## the aqueous cleavage of the Si-Si bond of SiF3-Si(OH)3 (a cluster model of silicon) by water, 3 further explicit waters, in pure water, associative path
ωB97M-V/SMD//B3LYP-D4 results
remark: this method missed its lab check
gas-phase ΔEel part of the activation Gibbs energy at 25 °C: 20.7 kJ/mol
implicit solvation contribution to the free energy barrier at 25 °C: 12.7 kJ/mol
ZPE correction to the activation free energy at 25 °C: 7.5 kJ/mol
thermal enthalpy contribution to ΔG‡ at 25 °C: -3.8 kJ/mol
−TΔS‡ at 25 °C: 50.9 kJ/mol

## aqueous GeH2(SiH3)-OH + F⁻ reaction (Ge–O cleavage, SiGe cluster model), with 3 extra explicit water molecules and 1 M etchant, via an associative route
ωB97M-V/SMD//B3LYP-D4 results
remark: this method missed its lab check; rough, as its top isn't a saddle
gas-phase ΔEel part of the activation Gibbs energy at 25 °C: -8.2 kJ/mol
implicit solvation contribution to the free energy barrier at 25 °C: 39.3 kJ/mol
ZPE correction to the activation free energy at 25 °C: 2.8 kJ/mol
thermal enthalpy contribution to ΔG‡ at 25 °C: -0.9 kJ/mol

## Ge–Si bond cleavage in Ge(SiH3)(OH)F-SiH3 (a cluster model of SiGe) by HF in aqueous solution, with 3 extra explicit water molecules and 1 M etchant, via an associative route
ωB97M-V/SMD//B3LYP-D4 results
remark: this method missed its lab check; ωB97M-V's barriers for Ge and SiGe are far above those from measured etch rates
gas-phase ΔEel part of the activation Gibbs energy at 25 °C: 139.8 kJ/mol
implicit solvation contribution to the free energy barrier at 25 °C: -35.4 kJ/mol
ZPE correction to the activation free energy at 25 °C: 3.7 kJ/mol
thermal enthalpy contribution to ΔG‡ at 25 °C: 0.1 kJ/mol
−TΔS‡ at 25 °C: 49.8 kJ/mol

## SiF3-Ge(SiH3)3 + HO2⁻ reaction in aqueous solution (Si–Ge bond oxidation, SiGe cluster model), 3 additional explicit water molecules, 1 M etchant, stepwise oxidation
ωB97M-V/SMD//B3LYP-D4 results
remark: this method missed its lab check; ωB97M-V's barriers for Ge and SiGe are far above those from measured etch rates
gas-phase ΔEel part of the activation Gibbs energy at 25 °C: 21.0 kJ/mol
implicit solvation contribution to the free energy barrier at 25 °C: 27.6 kJ/mol
ZPE correction to the activation free energy at 25 °C: -6.7 kJ/mol
thermal enthalpy contribution to ΔG‡ at 25 °C: 0.7 kJ/mol
−TΔS‡ at 25 °C: -2.9 kJ/mol